First-principles data

Q: What does r2SCAN (VASP) give for Na interstitial at the (111) intrinsic stacking fault in cubic AlN in F-43m (charge +1)?
A: The Bader charge on Na at the most stable fault site is 0.7 e, the d_min(Na–N) at the minimum-energy site in the fault is 2.089 Å, the net atomic charge of Na from Bader analysis, far from the fault is 0.7 e and the minimum Na–Al distance far from the fault plane is 2.125 Å.

Task: estimate the r²SCAN result for sodium on the aluminum site in cubic AuAl2 in Fm-3m.
Answer: q_Bader(Na) 0.76 e, local magnetic moment on Na 0 μ_B, trace of the relaxation volume tensor 8.4 Å³, d_min(Na-Au) 2.73 Å and d_min(Na-Al) 3.05 Å

Q: What does r²SCAN give for vacancy-mediated sodium diffusion in cubic W in Pm-3n (on W's site, paired with a vacancy of W)?
A: The Q_Bader(Na), lowest-energy state is 0.75 e, the magnetic moment of the sodium atom in the minimum-energy configuration is 0 μ_B, the ground-state relaxation volume is -4.0 Å³ and the shortest Na-W distance in the lowest-energy state is 2.69 Å.